Q: What does PBEsol ΔSCF on r2SCAN+rVV10 geometries give for a surface Hf atom (bonded to 4 O and 2 F, and to F of the adsorbate; 0.9 Å below the adsorbate-free surface's top heavy atom) beside reacted MoF6 (split into F5Mo (on Hf and O) and F (on Hf)) on fluorinated monoclinic HfO2(001) surface with 7.6 bridging F atoms per nm² (θ = 0.95 nm⁻²) (remark: its lab check passed, but had no case like this; one of several forms of this termination; the surface is metastable, as it has a lower form; other products may be lower; less sure for a transition metal in a compound)?
A: The Hf 4f7/2 binding energy shift relative to the substrate peak is 0.69 eV.